DFT results

Compound  Space group  Case  Theory  Remark  Smallest-magnitude principal value of the ¹¹B hyperfine tensor [MHz]  Intermediate-magnitude principal value of the ¹¹B hyperfine tensor [MHz]  Boron-11 HFC principal value (largest in magnitude) [MHz]  Core polarisation term of the ¹¹B isotropic HFCC [MHz]
BN  F4̄3m  H interstitial, charge 0, spin 1/2, about C3v symmetry, nucleus: B with 4 N at 1.56 to 1.58 Å, 2.59 Å from the atom with the most spin, mean of 6 alike  HSE06 hybrid DFT  in a test radical the isotropic part was over 25% off the all-electron value  2.79  3.54  6.00  -0.63